Cu₂AlTeSe₂ [#36], (100) facet, film thickness 5.9 Å
functional: HSE06
work function: 5.92 eV

MgYRh₄Sb₂ [#166], (112̄0) facet, film thickness 6.7 Å
functional: PBEsol
remark: doubtful: this method may have relaxed the cell to another structure than the given one
work function: 4.03 eV

FeRh₂Al₈ [#71], (001) facet, film thickness 16.0 Å
functional: HSE06
remark: not the ground state
work function: 4.62 eV

Ba₂In₃Bi₂ [#12], (100) facet, film thickness 5.8 Å
functional: optB88-vdW
remark: doubtful: the k-mesh, or the interpolation on it, may be too coarse
work function: 3.34 eV

InSbTe₄ [#12], (010) facet, film thickness 8.6 Å
functional: HSE06
work function: 5.00 eV

Ni₂AuSn₂ [#156], (112̄0) facet, film thickness 6.4 Å
functional: r2SCAN
work function: 4.60 eV

LaYAsSb [R3m], (11-20) surface, 10.8 Å film
functional: r2SCAN+SOC
work function: 3.68 eV

MgAg₃, (0001)-cut slab, ~7 Å thick, outermost Ag replaced by Cd
functional: PBEsol
remark: doubtful
work function: 4.15 eV

La₂PdAl₆ [#164], (101̄0) facet, film thickness 10.5 Å
functional: PBEsol
work function: 3.15 eV

AuGeTe₄, (100)-cut slab, thickness ≈ 10 Å, indices referred to the ordered cell
functional: LDA
work function: 5.05 eV

Fe₅Co₂Pt₂Ni [#99], (110) facet, film thickness 7.6 Å
functional: r2SCAN
work function: 4.84 eV

Hf₃Zr₃AuSb₂ [#189], (101̄0) facet, film thickness 13.3 Å
functional: EV93
work function: 3.54 eV

MgZrSn [P4/nmm], (001) surface, 7.8 Å film
functional: HSE12
work function: 4.29 eV

LaTi₂Ga₄ [#139], (100) facet, film thickness 3.4 Å
functional: r2SCAN+SOC
work function: 4.49 eV

Co₄NiCu₂ [#160], (112̄0) facet, film thickness 6.1 Å
functional: PBEsol
work function: 4.60 eV

Pd₆AuIn₈ [#148], (112̄0) facet, film thickness 7.8 Å
functional: r2SCAN+SOC
work function: 4.45 eV

BaRhPdSb₂ [#129], (100) facet, film thickness 9.4 Å
functional: PBEsol
work function: 3.87 eV

BaPt₂Zn₄ [#136], (100) facet, film thickness 3.9 Å
functional: r2SCAN+D3(BJ)
work function: 4.19 eV

SnSb₃Te₆ [#8], 2D sheet, 1L
functional: rVV10
work function: 5.07 eV

BaAg₄Sb₂ [#136], (100) facet, film thickness 12.7 Å
functional: HSE06
work function: 4.23 eV

Ta₉Nb₂ [#12], (110) facet, film thickness 8.9 Å
functional: r2SCAN
work function: 4.11 eV

TiHg, (101)-cut slab, thickness ≈ 14 Å
functional: HSE06
remark: doubtful
work function: 4.44 eV

PtPd [#187], (112̄0) facet, film thickness 9.5 Å
functional: r2SCAN+SOC
work function: 5.06 eV

SrAg₃Ga₂ [#12], (110) facet, film thickness 8.2 Å
functional: PBEsol
work function: 3.40 eV

Ti₂NAs [#160], (112̄0) facet, film thickness 6.3 Å
functional: PBEsol
work function: 4.00 eV

Ta6Zn7 [R-3m], (10-11) surface, 4.3 Å film
functional: r2SCAN+SOC
work function: 4.16 eV

MnAsS₄, neutral arsenic-on-sulfur antisite defect (next to 1 As and 2 Mn) in a sheet, cell size N_atoms = 36
functional: PBEsol
work function: 5.66 eV

HfZrS2Se2, Bi substituting for Se (site 1 of 4) in a sheet, 1 in 12
functional: r2SCAN
work function: 5.48 eV

YAgAl₄Ge₂ [#166], (101̄0) facet, film thickness 3.6 Å
functional: LDA
work function: 4.22 eV

NbRhSb [F-43m], (110) surface, 10.9 Å film
functional: r2SCAN
work function: 4.49 eV

Y6PdBi2 [P-62m], (10-10) surface, 21.7 Å film
functional: HSE06
work function: 2.90 eV

MgZn₂ [#15], (001) facet, film thickness 7.2 Å
functional: PBEsol
work function: 3.82 eV